First-principles data

SiI(ads) → I(ads) + Si(ads) on Mo(110) with 16.9 Si atoms per nm² preadsorbed, 1.12 nm² of surface per periodic cell by r2SCAN+rVV10//rev-vdW-DF2 (remark: the same calculation in rev-vdW-DF2 missed its lab check on clean surfaces' barriers; the surface itself rearranges; the barrier may be too high, as the path starts above the reactants' lowest state; the saddle has no imaginary mode on a rigid slab) => activation barrier from the adsorbed reactant 0.43 eV
reaction Al(C2H5)2(Cp)* → Al(C2H5)(Cp)* + C2H5* on Al-terminated RuAl(100) by r2SCAN+rVV10//rev-vdW-DF2 (remark: the same calculation in rev-vdW-DF2 missed its lab check) => activation barrier from the adsorbed reactant 0.84 eV, energy of the transition state relative to the gas-phase reactant -0.93 eV